First-principles data

2H-BaNiO3 in P63/mmc; HSE06; computed largest energy gap near the Fermi level: 3.171 eV; computed energy separation between the highest filled and lowest empty states: 3.171 eV
Li3As in No. 194, neutral argon interstitial (Ar_i), 24-atom cell; LC-ωPBE; computed largest energy gap near the Fermi level: 5.027 eV; computed energy separation between the highest filled and lowest empty states: 5.027 eV
In2GaBP4 in No. 6; r2SCANh; computed largest energy gap near the Fermi level: 1.016 eV; computed energy separation between the highest filled and lowest empty states: 1.016 eV
SiO2 in No. 141, nitrogen substituting for oxygen (N_O) (site 1 of 3), 3.12% N; DD-PBE0 (remark: doubtful); computed largest energy gap near the Fermi level: 6.994 eV; vs expt.: undoped SiO2 (quartz, P3121): band gap = 9.0 eV (approximate)
CuBC4N4 in No. 215, manganese substituting for copper (Mn_Cu), 1 in 4; LDA; computed largest energy gap near the Fermi level: 1.539 eV; computed energy separation between the highest filled and lowest empty states: 0.000 eV
MgCdSn4O6 in No. 8, neutral oxygen-site vacancy (V_O) (next to 1 Mg and 3 Sn), 36-atom cell; DD-PBE0; computed largest energy gap near the Fermi level: 1.496 eV; computed energy separation between the highest filled and lowest empty states: 1.496 eV
PbGe2Br6 in No. 166, neutral lead-on-germanium antisite (Pb_Ge), 36-atom cell; HSE06 (remark: doubtful: the cells may differ in a second way, such as a distortion that only some of them made, so their differences needn't come from the stated change); computed largest energy gap near the Fermi level: 2.946 eV; computed energy separation between the highest filled and lowest empty states: 2.946 eV
Mg2Cd2HgS5 in No. 1, copper substituting for magnesium (Cu_Mg) (site 2 of 2), 1 in 6; RS-DDH (remark: doubtful: the k-mesh, or the interpolation on it, may be too coarse); computed largest energy gap near the Fermi level: 1.360 eV; computed energy separation between the highest filled and lowest empty states: 0.000 eV; maximum site-projected spin moment: 0.305 Bohr magnetons
Sn2Ge2AsO7 in No. 8, middle pair; optB86b-vdW; computed largest energy gap near the Fermi level: 0.206 eV; computed energy separation between the highest filled and lowest empty states: 0.000 eV
Mg2Zn5FeSe4Te4 in No. 8, close pair; HSE06; computed largest energy gap near the Fermi level: 1.636 eV; computed energy separation between the highest filled and lowest empty states: 1.636 eV; total magnetic moment per cell: 8 Bohr magnetons; maximum site-projected spin moment: 3.620 Bohr magnetons
WSeTe in Pmmn, neutral Se vacancy, 24-atom cell; HISS; computed largest energy gap near the Fermi level: 0.815 eV; computed energy separation between the highest filled and lowest empty states: 0.815 eV
orthorhombic InS in Pnnm; HISS (remark: doubtful: it relaxed to a cell whose proportions differ from the given one's by over 8%); computed largest energy gap near the Fermi level: 3.093 eV; computed energy separation between the highest filled and lowest empty states: 3.093 eV; vs expt.: band gap = 2.07 eV (orthorhombic, 4.2 K)